When a Ga vacancy with extra H near the interface of a-Al2O3 deposited on a-InGaZnO4 (2.2 Å from interface 1 on the amorphous InGaZnO4 side) is calculated with HSE (remark: one site in one model; an unsure charge correction; the passivant doesn't stay bonded at the defect; includes a wider rearrangement of the stack; its depth differs with its charge; not checked against measurements), the binding energy (positive if bound) relative to a free H atom (charge -1 before and after) is 3.84 eV, the binding energy (positive if bound) relative to a free H atom (charge -2 before and after) is 4.75 eV and the binding energy (positive if bound) relative to a free H atom (Fermi level at the CBM of amorphous InGaZnO4) is 3.66 eV.
When the reaction CH2CH* + O* → C2H2* + OH* on Mo(111) is calculated with RPBE//rev-vdW-DF2, the activation barrier from the separately adsorbed reactants is 0.92 eV.
When the band of the C-H stretch of CH2 bonded to C and N (the lower in wavenumber of 2 such; one mode per cell) at the reacting site before the step O-H* + O-Hf(NEtMe)3* → (O)2Hf(NEtMe)2* + HNEtMe (earlier: Hf(NEtMe)4 binds at O-H and loses NEtMe as HNEtMe) on amorphous SiO2 with 4.1 OH per nm² (1.5 nm² cell) is calculated with GGA-PBEsol (remark: one small patch, and a learned potential made the glass), the mean length of the stretching bonds is 1.114 Å.
When the step in which adsorbed CCH2CHC and adsorbed O react to give adsorbed CCHCHC and adsorbed OH on Ru(0001) is calculated with optB88-vdW//rev-vdW-DF2 (remark: not checked against measurements), the reaction energy (each species adsorbed separately) is 0.37 eV.
When a free-standing (011) film of 8 cation layers cut from polar orthorhombic (Pca21) ZrO2 (polar axis c, 1×2 cell, with 1 × (O²⁻ added on the positive face and O²⁻ taken off on the negative face) per 76 Å² cell) is calculated with r2SCAN+rVV10 (remark: not checked against measurements), the change from the bulk in the spacing between cation layers 7 and 8 (counted from the polarization's positive face) is -9.9 %.
When an Er atom occupying an Al lattice site in AlN (for atomic reservoirs at Δμ(Er) = 0 eV and Δμ(Al) = 0 eV, zero being the pure element) is calculated with r2SCAN with HSE06 band edges (remark: not converged with the cell's size; the guest's 4f shell is frozen; not checked against measurements), the formation energy with Fermi level at valence band top (charge 0) is 1.30 eV, the formation energy with Fermi level at valence band top (charge -1) is 7.23 eV and the formation energy with Fermi level in mid gap is 1.30 eV.
When a Zn atom (bonded to 4 O at 1.93 to 1.99 Å) in amorphous InGaZnO4 of low density (5.24 g/cm³) (defect-free, quenched sample 1) is calculated with HSE06 on r2SCAN geometries (remark: such values missed their lab check; a learned potential made the glass), the quadrupole coupling C_Q of ⁶⁷Zn is 11.3 MHz.
When gaseous HfF3 is calculated with PBE0-D3(BJ), the dipole moment is 0.00 D, the HOMO energy is -6.08 eV, the computed HOMO-LUMO gap is 3.48 eV, the zero-point energy is 14.0 kJ/mol and the standard entropy at 298 K is 318 J/(mol K).
When the gas-phase dissociation n-C3F7OCH3⁺ (in loosely held pieces) → CH3OCF2CFCF3⁺ (rearranged) + F (parent molecule: heptafluoropropyl methyl ether) is calculated with ωB97M-V//ωB97X-D3(BJ) (remark: not checked against measurements), the dissociation energy at 0 K is 1.58 eV.
We ran rev-vdW-DF2 on Ta(NH)F4* → TaNF4* + H* on the N-terminated ε-TaN(10-11) surface and found that its N-H distance in the transition state (breaking bond) is 1.42 Å, its magnitude of the transition state's imaginary frequency (rigid slab) is 1367 cm-1, its net Bader charge on the adsorbate in the transition state is -1.46 e and its zero-point correction to the forward barrier is -0.19 eV.
We ran GGA-PBEsol on S at the coincidence interface of Rh(111) with Ti-terminated TiN(111) (one solute atom per 1.00 nm², matched at 16:13 surface cells, rotated by 13.9°, TiN strained by -0.4% and -0.4%) (remark: the same calculation in r2SCAN missed its lab check; an idealized interface, with no sites tried inside the TiN; the conductor would break within itself first) and found that its Rice-Wang change in the work of separation per solute atom (negative if embrittling) (solute on the TiN fracture surface) is -3.60 eV.
We ran LC-ωPBE-D3(BJ)/SMD//B3LYP-D4 on the hydrolytic cleavage of Si(OSiH3)2(CH3)-OSiH3 (model cluster for low-k SiOCH) at its Si–O bond with the aid of H2SO4 in aqueous medium (associative mechanism, 3 additional explicit waters, preformed etchant complex at 1 mol/L) (remark: this method missed its lab check; the change with temperature is unreliable) and found that its log10 of the Eyring rate per bond in s⁻¹ (80 °C, 1 mol/L of preassociated etchant) is -1.0 and its log10 of the Eyring rate per bond in s⁻¹ (160 °C, 1 mol/L of preassociated etchant) is -0.1.